Computed values

monoclinic ScPd8Ga2 (C2/m)
functional: r²SCAN
heat of formation: -0.61 eV/atom

orthorhombic Zr6FeNi (Amm2)
functional: r²SCAN
heat of formation: -0.10 eV/atom

NaCuGaF6 (P-31c)
functional: r²SCAN
heat of formation: -2.58 eV/atom

orthorhombic La2Pd2In (Cmmm)
functional: r²SCAN
heat of formation: -0.87 eV/atom

tetragonal BaAg2InTe4 (I-42m)
functional: r2SCAN+rVV10
heat of formation: -0.67 eV/atom

EuBr2 (P4/n)
functional: r2SCAN+rVV10
heat of formation: -2.33 eV/atom
expt.: formation enthalpy -719.6 kJ/mol (tetragonal, 298.15 K)

tetragonal Sr2Pd3AgIn4 (P-4m2)
functional: r²SCAN
heat of formation: -0.59 eV/atom

monoclinic Li2V6O15 (C2/m)
functional: r2SCAN+U
heat of formation: -2.38 eV/atom

monoclinic Ir2In5 (C2/c)
functional: r²SCAN
heat of formation: -0.26 eV/atom

orthorhombic Mn2SiO5 (Pnnm)
functional: r2SCAN+U
heat of formation: -2.41 eV/atom

tetragonal La2ZrRh4Ge3 (P-4m2)
functional: r²SCAN
heat of formation: -0.97 eV/atom

tetragonal RaHg2F8 (I422)
functional: r²SCAN
heat of formation: -2.04 eV/atom

C5H4ClN2O2Rh (P21/c)
functional: r2SCAN+rVV10
heat of formation: -0.33 eV/atom

monoclinic RbKBiO3 (C2/c)
functional: r²SCAN
heat of formation: -1.34 eV/atom

rhombohedral ordered Sr0.375Ca0.625 (R-3m)
functional: r²SCAN
heat of formation: 0.01 eV/atom

orthorhombic La2AlGe3 (Imm2)
functional: r²SCAN
heat of formation: -0.77 eV/atom